transition-state theory on rev-vdW-DF2//r2SCAN+rVV10 run on otherwise H-covered Si(001)-2×1 with rebonded SB steps, reaction Ge2H6(g) → GeH3* + GeH3* (dissociative adsorption) at two neighbouring rebonded atoms at a step's foot (bare Si and bare Si), 4.73 nm² cell (remark: r2SCAN+rVV10 missed its lab check on barriers) finished: log10 of the rate of crossing the barrier in s⁻¹ (from the gas at 1 Torr, per free site, 400 °C) = 3.1, log10 of the rate of crossing the barrier in s⁻¹ (from the gas at 1 Torr, per free site, 600 °C) = 2.8, log10 of the rate of crossing the barrier in s⁻¹ (from the gas at 1 Torr, per free site, 800 °C) = 2.6, log10 of the rate of crossing the barrier in s⁻¹ (from the gas at 1 Torr, per free site, 1000 °C) = 2.6, log10 of the rate constant of crossing the barrier in s⁻¹ (from the adsorbed state, 400 °C) = 9.5, log10 of the rate constant of crossing the barrier in s⁻¹ (from the adsorbed state, 600 °C) = 10.2
transition-state theory on HSE06-D3(BJ)//r2SCAN+rVV10 with a CCSD(T) cluster correction run on non-crystalline SiO2 bearing 4.1 fluorine atoms per nm², etch step (*O)SiF3 + CHF3(g) → *OCHF2 + SiF4(g) (CHF3 breaking the last Si-O back bond; once the site has reacted with 1 HF), at the Si that starts bonded to F at 1.56, F at 1.57, F at 1.57 and O at 1.61 Å, whose 1.61 Å bond breaks, 1.45 nm² cell (remark: r2SCAN+rVV10 missed its lab check on barriers; one patch of a glass that a learned potential made; one site of one small amorphous model; the surface is metastable, as it has a lower form) finished: log10 of the rate of crossing the barrier in s⁻¹ (from the gas at 1 Torr, per free site, 25 °C) = -43.1, log10 of the rate of crossing the barrier in s⁻¹ (from the gas at 1 Torr, per free site, 250 °C) = -24.3, log10 of the rate of crossing the barrier in s⁻¹ (from the gas at 1 Torr, per free site, 600 °C) = -14.1, log10 of the rate constant of crossing the barrier in s⁻¹ (from the adsorbed state, 25 °C) = -33.7